Calculated properties

diamond (carbon), substitutional Te atom, q = +1, S = 1/2, n_def = 1 × 10²⁰ cm⁻³, no scattering by free electrons or holes / r²SCAN + T-matrix and Boltzmann transport (remark: this method missed its lab check on dopants that give free carriers; leaves out scattering by the defect's spin or reorientation) / average defect scattering rate of 4 THz phonons from mass contrast alone: 7.7 ns⁻¹ / average defect scattering rate of 6 THz phonons from mass contrast alone: 170 ns⁻¹ / average defect scattering rate of 8 THz phonons from mass contrast alone: 810 ns⁻¹ / average defect scattering rate of 12 THz phonons from mass contrast alone: 98 ns⁻¹ / average defect scattering rate of 16 THz phonons from mass contrast alone: 59 ns⁻¹ / average defect scattering rate of 24 THz phonons from mass contrast alone: 76 ns⁻¹
4H-silicon carbide, La incorporated on the C sublattice, 4H polytype, C site of h type, +2 charge state, 1 unpaired electron, La moved off the substitutional position, 1×10^20 cm⁻³ defects, no phonon–carrier scattering / PBEsol (partly with r²SCAN force constants) + T-matrix and Boltzmann transport (remark: the same calculation in r2SCAN missed its lab check on dopants that give free carriers; leaves out scattering by the defect's spin or reorientation; from a small supercell, whose images affect the defect strongly; sensitive to a small gap between the defect's levels) / average defect scattering rate of 2 THz phonons from mass contrast alone: 2.4 ns⁻¹ / average defect scattering rate of 3 THz phonons from mass contrast alone: 23 ns⁻¹ / average defect scattering rate of 4 THz phonons from mass contrast alone: 260 ns⁻¹ / average defect scattering rate of 6 THz phonons from mass contrast alone: 160 ns⁻¹ / average defect scattering rate of 8 THz phonons from mass contrast alone: 67 ns⁻¹ / average defect scattering rate of 12 THz phonons from mass contrast alone: 85 ns⁻¹
zinc-blende gallium(III) arsenide (F-43m, cubic), Ta incorporated on the Ga sublattice, q = +1, S = 1/2, n_def = 1 × 10²⁰ cm⁻³, no scattering by free electrons or holes / r²SCAN + T-matrix and Boltzmann transport (remark: this method missed its lab check on dopants that give free carriers; leaves out scattering by the defect's spin or reorientation; the force constants are rough; sensitive to a small gap between the defect's levels) / average defect scattering rate of 0.5 THz phonons from mass contrast alone: 0.030 ns⁻¹ / average defect scattering rate of 1 THz phonons from mass contrast alone: 0.80 ns⁻¹ / average defect scattering rate of 1.5 THz phonons from mass contrast alone: 15 ns⁻¹ / average defect scattering rate of 2 THz phonons from mass contrast alone: 60 ns⁻¹ / average defect scattering rate of 3 THz phonons from mass contrast alone: 22 ns⁻¹ / average defect scattering rate of 4 THz phonons from mass contrast alone: 7.7 ns⁻¹
wurtzite ZnO (P63mc), Sr on Zn's site, neutral, 1e20 defects/cm³ / PBEsol (partly with r²SCAN force constants) + T-matrix and Boltzmann transport (remark: the same calculation in r2SCAN missed its lab check) / average defect scattering rate of 1.5 THz phonons from mass contrast alone: 0.14 ns⁻¹ / average defect scattering rate of 2 THz phonons from mass contrast alone: 0.65 ns⁻¹ / average defect scattering rate of 3 THz phonons from mass contrast alone: 6.5 ns⁻¹ / average defect scattering rate of 4 THz phonons from mass contrast alone: 5.4 ns⁻¹
rhombohedral indium gallium zinc oxide (R3m, rhombohedral), Fe incorporated on the In sublattice, modeled as ordered, net defect charge +2 e, 2S = 3, defects at 1 × 10²⁶ m⁻³, scattering by free carriers omitted / HSE06 (partly with r²SCAN force constants) + T-matrix and Boltzmann transport (remark: the same calculation in r2SCAN missed its lab check on dopants that give free carriers; leaves out scattering by the defect's spin or reorientation; the change in the bonds probably reaches beyond the atoms calculated; the real, disordered material conducts heat much less well) / average defect scattering rate of 3 THz phonons from mass contrast alone: 11 ns⁻¹
corundum-type gallium(III) oxide, Ni incorporated on the Ga sublattice, 1 × 10^20 defects per cm^3, each with charge -1 and 2 unpaired electrons, no phonon scattering by free carriers / r²SCAN + T-matrix and Boltzmann transport (remark: this method missed its lab check on dopants that give free carriers; leaves out scattering by the defect's spin or reorientation) / average defect scattering rate of 1.5 THz phonons from mass contrast alone: 0.0061 ns⁻¹ / average defect scattering rate of 2 THz phonons from mass contrast alone: 0.021 ns⁻¹ / average defect scattering rate of 3 THz phonons from mass contrast alone: 0.15 ns⁻¹ / average defect scattering rate of 4 THz phonons from mass contrast alone: 0.96 ns⁻¹ / average defect scattering rate of 6 THz phonons from mass contrast alone: 2.7 ns⁻¹ / average defect scattering rate of 8 THz phonons from mass contrast alone: 3.8 ns⁻¹
cubic gallium antimonide, Cu incorporated on the Ga sublattice, -2 charge state, 1 × 10²⁰ defects per cm³, excluding phonon scattering by free carriers / r²SCAN + T-matrix and Boltzmann transport (remark: this method missed its lab check on dopants that give free carriers) / average defect scattering rate of 0.5 THz phonons from mass contrast alone: 0.00015 ns⁻¹ / average defect scattering rate of 1 THz phonons from mass contrast alone: 0.0035 ns⁻¹ / average defect scattering rate of 1.5 THz phonons from mass contrast alone: 0.058 ns⁻¹ / average defect scattering rate of 2 THz phonons from mass contrast alone: 0.19 ns⁻¹ / average defect scattering rate of 3 THz phonons from mass contrast alone: 0.021 ns⁻¹
wurtzite GaN (P63mc), Mn on Ga's site, charge +2, 2 unpaired electrons, no free-carrier scattering, 1e20 defects/cm³ / HSE06 (partly with r²SCAN force constants) + T-matrix and Boltzmann transport (remark: the same calculation in r2SCAN missed its lab check on dopants that give free carriers; leaves out scattering by the defect's spin or reorientation; the change in the bonds probably reaches beyond the atoms calculated; from a small supercell, whose images affect the defect strongly) / average defect scattering rate of 1 THz phonons from mass contrast alone: 0.0019 ns⁻¹ / average defect scattering rate of 1.5 THz phonons from mass contrast alone: 0.010 ns⁻¹ / average defect scattering rate of 2 THz phonons from mass contrast alone: 0.033 ns⁻¹ / average defect scattering rate of 3 THz phonons from mass contrast alone: 0.19 ns⁻¹ / average defect scattering rate of 4 THz phonons from mass contrast alone: 0.87 ns⁻¹ / average defect scattering rate of 6 THz phonons from mass contrast alone: 6.8 ns⁻¹
zinc-blende aluminum arsenide, B incorporated on the As sublattice, 1×10^20 uncharged defects per cm³, each with 2 unpaired electrons / PBEsol (partly with r²SCAN force constants) + T-matrix and Boltzmann transport (remark: the same calculation in r2SCAN missed its lab check; leaves out scattering by the defect's spin or reorientation; rough, as its electronic state depends on the k-points; sensitive to a small gap between the defect's levels) / average defect scattering rate of 0.5 THz phonons from mass contrast alone: 0.014 ns⁻¹ / average defect scattering rate of 1 THz phonons from mass contrast alone: 0.23 ns⁻¹ / average defect scattering rate of 1.5 THz phonons from mass contrast alone: 1.2 ns⁻¹ / average defect scattering rate of 2 THz phonons from mass contrast alone: 4.7 ns⁻¹ / average defect scattering rate of 3 THz phonons from mass contrast alone: 38 ns⁻¹ / average defect scattering rate of 4 THz phonons from mass contrast alone: 85 ns⁻¹
monoclinic ZrO2 (P21/c), Ge on Zr's site, neutral, 1e20 defects/cm³ / r²SCAN + T-matrix and Boltzmann transport (remark: this method missed its lab check; the host's anharmonic force constants fit less well than usual) / average defect scattering rate of 1.5 THz phonons from mass contrast alone: 0.021 ns⁻¹ / average defect scattering rate of 2 THz phonons from mass contrast alone: 0.069 ns⁻¹ / average defect scattering rate of 3 THz phonons from mass contrast alone: 0.49 ns⁻¹ / average defect scattering rate of 4 THz phonons from mass contrast alone: 1.8 ns⁻¹ / average defect scattering rate of 6 THz phonons from mass contrast alone: 5.7 ns⁻¹ / average defect scattering rate of 8 THz phonons from mass contrast alone: 6.2 ns⁻¹